Calculated properties

1. LiNbO3-type zinc metagermanate: derived from AFQMC on cohesion (with the RPA's size correction) correlation contribution to the cohesive energy 1.96 eV per atom
2. monoclinic ZnCu2SiSeS3 (Cm): derived from AFQMC on cohesion (with the RPA's size correction) correlation contribution to the cohesive energy 1.71 eV per atom